Task: estimate the GGA-PBEsol result for IrSi (P4/nmm) (remark: without LO-TO splitting).
Answer: highest Γ-point phonon frequency 391 cm^-1

Task: estimate the PET-OMAD-S (machine-learned potential) result for Sc6Sn2SiTe3 (C2/m) (at 2 GPa) (remark: without LO-TO splitting).
Answer: highest Γ-point phonon frequency 327 cm^-1

Task: estimate the optB86b-vdW result for Rh₃Ag₂Sb (P3̄m1).
Answer: mean density of states in a window of roughly ±0.2 eV centred on E_F 0.899 states/eV per atom

Q: What does PET-MAD-S 1.6+D3(BJ) (machine-learned potential) give for Ga₈P₄As₃Sb (P3m1) (at the lattice parameters of In₈P₄As₃Sb) (remark: without LO-TO splitting)?
A: The highest Γ-point phonon frequency is 301 cm^-1.